Calculated properties

Crystal; Space group; Case; Theory; Relaxation volume V_rel calculated with a supercell of 243 lattice sites [Å³]; Shortest defect–Si distance [angstrom]; Bader net charge of the germanium atom forming the defect [e]
niobium disilicide; P6_222; Ge_Si center; r2SCAN; 2.4; 2.60; -0.50